[rev-vdW-DF2] HCOOH* → HCOO* + H*, Ru(0001), 1.3 chd nm⁻² precoverage, 1.59 nm² cell, chd: 1,3-cyclohexadiene (remark: the search may have missed a lower arrangement of the layer): length of the breaking O-H bond in the transition state = 1.34 Å, modulus of the imaginary harmonic frequency of the transition structure on a rigid slab = 1042 1/cm, net Bader charge on the adsorbate in the activated complex = -0.41 e, ΔZPE‡ (forward) = -0.17 eV